Calculated properties

formula	space group	system	theory	result
La4MnSi3O13	P63, hexagonal	T/K = 300	r2SCAN+U	lattice thermal conductivity 1.9 W/(m K); isotopically pure lattice thermal conductivity 1.9 W/(m K); lattice thermal conductivity in 100 nm grains 1.6 W/(m K); lattice thermal diffusivity 0.82 mm²/s; isochoric heat capacity 2.28 MJ/(m³ K); heat capacity weighted anharmonic linewidth percent of frequency 2.9
Ba2ZnSnS5	Cmc21	-	r2SCAN+rVV10	mean phonon frequency (Ba) 91 cm-1; mean phonon frequency (Zn) 143 cm-1; mean phonon frequency (Sn) 127 cm-1; mean phonon frequency (S) 221 cm-1
SrGe7P12	R-3, rhombohedral	T/K = 300	DFT (r2SCAN)	lattice thermal conductivity within one 100 nm grain (a) 0.99 W/(m K); lattice thermal conductivity within one 100 nm grain (b) 0.99 W/(m K); lattice thermal conductivity within one 100 nm grain (c) 0.68 W/(m K)
Sr7CaPt2O12	R32, rhombohedral	-	DFT (r2SCAN)	electronic permittivity 4.23; ionic permittivity 9.03; refractive index 2.06; birefringence 0.066; reflectance below the gap 0.120; electronic polarisability 39.7 Å³ per formula unit